Formula & Space group & Case & Functional & Result \\
\hline
YAu$_2$Zn$_9$ & I4$_1$/amd & Au-197 Mossbauer data & r²SCAN & quadrupole splitting (Au) 1.27 mm/s; field gradient Vzz (Au) 11.6 ×10²¹ V/m²; field gradient's asymmetry (Au) 0.45 \\
Cr$_2$CoC & Pnma & - & r2SCAN+SOC & magnetic anisotropy constant 0.63 MJ/m³; magnetic anisotropy energy 0.078 meV per magnetic atom \\
Pd9Cu2Ag & P4/mmm & - & r2SCAN+SOC & magnetic anisotropy constant -0.029 MJ/m³; magnetic anisotropy energy -0.0035 meV per magnetic atom; spin magnetisation 0.08 T \\
MgCoSn4 & P4/mmm & - & r2SCAN+SOC & magnetic anisotropy constant -0.21 MJ/m³; magnetic anisotropy energy -0.18 meV per magnetic atom \\